Calculated properties

r2SCAN run on tetragonal AgCd₂AlTe₄ (No. 121), at 1.5 GPa (remark: without LO-TO splitting) finished: highest Γ-point phonon frequency = 311 cm⁻¹
r2SCAN run on orthorhombic TiSiO₄ (No. 65) (remark: without LO-TO splitting) finished: highest Γ-point phonon frequency = 874 cm⁻¹
r2SCAN run on cubic AlTe (No. 225), cell parameters taken from GaTe finished: calculated energy band gap = 0.00 eV
r2SCAN run on monoclinic Li₄IrO₄ (No. 12) (remark: not the ground state) finished: total magnetic moment per atom = 0.33 μB/atom
rev-vdW-DF2 run on tetragonal SrRuIrAs₂ (No. 119) finished: DOS within ~0.2 eV of E_F = 0.389 states/eV per atom
PBEsol run on rhombohedral YAuSTe (No. 166) finished: heat of formation = -1.08 eV per atom
PBEsol run on tetragonal BaPt₂Zn₂ (No. 139) finished: volume per atom = 20.3 Å³/atom
PET-OMat-S (machine-learned potential) run on Hf2ZrTi3N6 (C2/m) finished: VRH shear modulus G = 143.8 GPa, polycrystalline Young's modulus (Hill) = 362.0 GPa, ω_max(Γ) of the simulation cell = 550.1 cm⁻¹, energy relative to the composition-weighted average of HfTiN₂ and ZrTiN₂ in their R3̄m forms = -0.123 meV/atom, Voigt-Reuss-Hill Poisson ratio ν_VRH = 0.259, polycrystalline longitudinal sound velocity = 7.135 km s⁻¹